Simulation summary

tetragonal GaAlSb₂ [P4̄m2, #115], Co incorporated on the Al sublattice (Co(Al)), chemically ordered alloy
functional: DD-RSH-CAM
remark: this charge state isn't settled
nearest-neighbor Co-Sb distance (charge state -1): 2.65 Å
Co displacement from the ideal lattice site, charge state -1: 0.01 Å